Computed values

r2SCAN+rVV10 predicts that ordered LaSe₀.₅S₀.₅ (P4/mmm) has a reflectance at 450 nm of 23 %, a reflectance at 550 nm of 20 %, a reflectance at 633 nm of 52 % and a reflectance at 650 nm of 59 %.